DFT results

* clean β2(2×4) reconstruction of GaAs(001), neutral Sb atom on As's site, cell cross-section 2.55 nm² parallel to the surface: r²SCAN+rVV10 (remark: this method missed its lab check) segregation energy from the seventh atomic layer to the top atomic layer (negative if favourable) -0.51 eV, segregation energy from the seventh atomic layer to the third atomic layer (a fourfold site) (negative if favourable) -0.32 eV, segregation energy from the seventh atomic layer to the third atomic layer (a threefold site next to one anion) (negative if favourable) -0.57 eV, segregation energy from the seventh atomic layer to the fifth atomic layer (negative if favourable) -0.15 eV